Simulation summary

| crystal | space group | case | theory | remark | result |
|---|---|---|---|---|---|
| cubic CuIr$_{7}$ | Fm-3m, #225 | hydrogen interstitial | DFT (r2SCAN) | - | interstitial hydrogen binding energy -0.51 eV; partial atomic volume of a single added H atom 3.0 Å³; H-induced change in net cell magnetic moment (one atom added) 0.00 μB |
| monoclinic NbTi$_{4}$N$_{5}$ | C2/m, #12 | hydrogen interstitial | DFT (r2SCAN) | in a cell of 20 atoms | interstitial hydrogen binding energy -2.23 eV; partial atomic volume of a single added H atom 4.2 Å³ |